ScBaSiF (space group P4/nmm, no. 129), under biaxial strain of -0.75% in the (100) plane | DFT-PBEsol | strain-induced change in total energy: 0.734 meV atom⁻¹ | half-trace of the in-plane stress tensor (compression negative): -0.653 GPa
AuGaSe2 (gold gallium selenide) (space group C2, no. 5) | DFT-PBEsol (remark: without LO-TO splitting) | highest-frequency Γ mode without LO–TO splitting: 260 cm⁻¹
AlBP2 (space group R3m, no. 160), at 4.5 gigapascals | DFT-PBEsol | mean atomic volume: 15.2 Å³/atom
Ga2InBP4 (space group R3m, no. 160), under biaxial strain of +0.5% in the (0001) plane | evGW0@r²SCAN | calculated minimum direct band gap: 0.944 eV
1T-HfSe2, [1-100] axis strained uniaxially by +0.8% | rev-vdW-DF2 | strain-induced change in total energy: 0.574 meV atom⁻¹ | tension-positive uniaxial stress: 0.940 GPa
Zn3Cd2HgTe6 (zinc cadmium mercury telluride) (space group P3m1, no. 156) | DFT-HSE06 | enthalpy of formation: -0.54 eV atom⁻¹
TlSbBr6 (space group C2/m, no. 12) | TASK | calculated minimum direct band gap: 1.483 eV
NaBr3 (sodium bromide) (space group P-1, no. 2) | DFT-r2SCAN | wavenumber of the lowest-lying optical phonon at the Brillouin zone centre (negative if imaginary): 27.11 cm⁻¹
BaCu3O4 (space group Cmmm) | LDA+U | magnetic moment per atom: 0.00 μ_B/atom
SrPb4SeS4 (space group Imm2) | r²SCAN+rVV10+SOC | mean atomic volume: 26.9 Å³/atom
ordered Mg0.8Hg0.2S0.2Se0.8 (space group R3m, no. 160) | DFT-r2SCAN | directionally averaged hole effective mass (harmonic mean): 0.378 m₀
HfNb3Sn2 intermetallic (space group Amm2, no. 38) | SCAN+rVV10 | enthalpy of formation: -0.26 eV atom⁻¹
ordered Si0.25Ge0.75SSe (space group P1, no. 1) | rVV10 | enthalpy of formation: -0.36 eV atom⁻¹
ordered Mg0.25Hg0.75Se0.25S0.25Te0.5 (space group Pm, no. 6) | DFT-r2SCAN | mean atomic volume: 30.8 Å³/atom
ScNa2O6Br (space group R-3, no. 148), in the Na2ScO6I lattice | rVV10 | wavenumber of the lowest-lying optical phonon at the Brillouin zone centre (negative if imaginary): 57.76 cm⁻¹
MgSc2C (magnesium scandium carbide) (space group R-3m, no. 166) | DFT-r2SCAN | electrical resistivity at 300 K: 24.5 μΩ·cm